Task: estimate the DFT-r2SCAN result for near-interface V_O, a-Al2O3 on bixbyite In2O3(001) (z = 3.0 Å into a-Al2O3 (z = 0 at interface 1), bonding neighbors: 3 Al) (remark: one site in one model; shallow levels aren't counted; a lower structure may be missing).
Answer: charge state q of lowest formation energy for EF from VBM to CBM of bixbyite In2O3 2 e